First-principles data

rhombohedral Y$_{2}$InO [R-3m]
functional: r2SCAN
ρ: 6.212 g cm⁻³
average distance from each atom to its closest neighbor: 2.626 angstrom
unit-cell edge length a: 3.541 angstrom
unit-cell edge length c: 22.80 angstrom
average of the 6 shortest interatomic distances from the O site: 2.427 angstrom